Computed values

When orthorhombic Re4ThSi2 (Pnnm) is calculated with DFT-r2SCAN, the shear modulus of elasticity is 119 GPa, the Young's modulus is 305 GPa, the Poisson's ratio ν is 0.28, the ρ is 14.6 g/cm3, the inverse volume compressibility is 230 GPa and the universal anisotropy index A^U is 0.54.
We ran r2SCAN+U on tetragonal AlFeMg30O32 (P4/mmm) and found that its shear modulus of elasticity is 128 GPa, its Young's modulus is 305 GPa, its Poisson's ratio ν is 0.20, its ρ is 3.70 g/cm3, its inverse volume compressibility is 167 GPa and its universal anisotropy index A^U is 0.14.
We ran r2SCAN+U on orthorhombic Ta2CrO5N (Pmn21) and found that its average Bader charge of Cr is 1.90 e, its average Bader charge of Ta is 2.96 e, its average Bader charge of O is -1.27 e and its average Bader charge of N is -1.47 e.
We ran DFT-r2SCAN on NaCl-type holmium phosphide and found that its interband imaginary permittivity ε″ at 0.5 eV is 0.91, its interband imaginary permittivity ε″ at 0.75 eV is 1.8, its interband imaginary permittivity ε″ at 1 eV is 9.2, its interband imaginary permittivity ε″ at 1.25 eV is 11, its interband imaginary permittivity ε″ at 1.5 eV is 12 and its interband imaginary permittivity ε″ at 2 eV is 10.
We ran r2SCAN+rVV10 on triclinic C24H28N2 (P-1) and found that its conduction-band effective mass is 1.50 mₑ.
We ran DFT-r2SCAN on monoclinic Ca7Sr3Ba2 (P2/m) and found that its heat of formation is 0.08 eV atom⁻¹.
We ran DFT-r2SCAN on monoclinic LuEuLiS3 (C2/m) and found that its heat of formation is -2.20 eV atom⁻¹.
When Rb3LiU2S6 (C2/m) is calculated with r2SCAN+rVV10, the μ0M is 0.14 T and the Fermi-level spin polarization is 100 %.
We ran DFT-r2SCAN on tetragonal AuRbH3 (I4/mmm) and found that its E(VB) − E(VB−1) is 0.96 eV.
When KC3O4N5 (P21/c) is calculated with DFT-r2SCAN, the bulk modulus B0 is 14 GPa.
When monoclinic AlBa2S4 (P21/m) is calculated with r2SCAN+rVV10, the shear modulus of elasticity is 19.6 GPa, the Young's modulus is 50.0 GPa, the Poisson's ratio ν is 0.28, the ρ is 3.86 g/cm3, the inverse volume compressibility is 33.4 GPa and the universal anisotropy index A^U is 1.9.
We ran DFT-r2SCAN on tetragonal Ti2ZrScP2 (I4mm) and found that its product of resistivity and electron mean free path along the least favourable axis is 32.8 ×10⁻¹⁶ Ω m².